Calculated properties

triiron aluminide (Pm-3n) by r2SCAN meta-GGA -> volume per atom 12.3 Å^3/atom
Li2NiTiO4 (P2/m) by r2SCAN+U -> volume per atom 9.0 Å^3/atom
Pd3Cu4Ag (I4/mmm) by r2SCAN meta-GGA -> volume per atom 13.5 Å^3/atom
PdV3O9 (C2/c) by r2SCAN meta-GGA -> volume per atom 15.4 Å^3/atom